First-principles data

We ran DFT (PBEsol) on the neutral P vacancy (site 3 of 3) in Ga7P3As3Sb [Cm, #8] (42-atom cell, from the pure elements) (remark: doubtful: it relaxed to a cell whose proportions differ from the given one's by over 8%) and found that its defect formation energy is 3.19 eV.
We ran r2SCAN+D3(BJ) on a neutral Te-on-Pt antisite (next to 3 S and 3 Se) in Pt3S2Se2Te2 [P3m1, #156] (36-atom cell, from the pure elements) and found that its defect formation energy is 1.71 eV.
We ran HSE06 hybrid DFT on the neutral Mg vacancy (next to 2 Ca, 9 Mg and 1 Pd) in CaMg11Pd [P-1, #2] (26-atom cell, from the pure elements) (remark: doubtful: it includes the strain energy of another functional's geometry) and found that its defect formation energy is 0.80 eV.
We ran DFT (PBEsol) on the neutral Sn vacancy in SnZrCl6 [R-3, #148] (32-atom cell, from the pure elements) and found that its defect formation energy is 3.36 eV.